Calculated properties

At the r2SCAN+rVV10 level, Al12Cs3O4N10 in P-42m, tetragonal shows a volume of 16.6 Å³ per atom. At the LDA level, the (112) surface plane of AlNi5P in P4/mmm, tetragonal (NSP calculation) shows a work function of 5.21 eV. According to r2SCAN, Mg5Pd2Pt4Hg in P4/mmm has a net moment of 0.00 μB per atom. According to r2SCAN, SrLa7Cr4Ru4O24 in P1 (remark: the magnetic order is undecided) has a largest atomic moment of 2.34 μB, a magnetisation of 0.12 T and a lead of parallel spins over the best other order of -26 meV per magnetic atom. According to DD-r2SCANH with spin-orbit coupling, Al3Ga5GeO14 in C2/m, monoclinic has an excess of the least direct gap over the band gap by DD-r2SCANH of 0.06 eV. According to r2SCAN, Be3BN3 in P63/mmc has an electronic permittivity by r2SCAN of 4.21. At the r2SCAN level, ZnMn3C in Pm-3m, cubic shows an energy of formation of -0.12 eV per atom. According to r2SCAN, Cu_i in Ti9Mg6N16 in R-3m, rhombohedral (remark: may include the filling of a band) has a binding energy of one added Cu atom of -0.37 eV. According to r2SCAN (on a learned potential's structures, which DFT didn't relax again where its forces were small, with any size correction from that potential's own relaxations), cubic SnBaO3 (ion: H, by: interstitial, directions: 3) has a migration barrier for interstitial H in all three directions of 0.38 eV. According to r2SCAN+rVV10, Bi4Sb3Cl21 in R3 has a volume of 29.1 Å³ per atom. At the r2SCAN+rVV10 level, NaKSbAsF10 in P1, triclinic shows a hole self-trapping energy of 1.61 eV and a depth of the self-trapped hole's level of 3.39 eV. According to derived from the study of a defect (r2SCAN, against HSE06's band edges), and from the study of self-trapping (r2SCAN, with the carrier's self-interaction removed), Ga3O4F in Pnnm, orthorhombic has a cost of replacing a hole by a proton of -1.52 eV. At the r2SCAN level, GaAc2LaN3 in Cmc21, orthorhombic shows a density of 8.29 g/cm³, an energy above competing phases of 29 meV/atom, a cohesive energy of 5.26 eV/atom and a states at Fermi level of 0.10 per eV per atom. According to r2SCAN+rVV10, with faces that a learned potential relaxed and DFT didn't, Cu4AgO5 in I4/m, tetragonal (face: (0 0 1)) has a formation energy of a 5 nm particle, from slabs that a learned potential relaxed and DFT didn't of -0.476 eV per atom. According to r2SCAN, Ga2AlGe3As3O18 in P312 has an energy of formation of -1.76 eV per atom. According to r2SCAN, Hf2Si3 in P2/m has an energy of formation of -0.48 eV per atom.